First-principles data

| compound | space group | case | functional | atomic volume [A^3/atom] |
|---|---|---|---|---|
| Mg₂CaBN₃ | P6₃/mmc, No. 194 | -0.5% isotropic strain within the (0001) plane | HSE06 | 14.2 |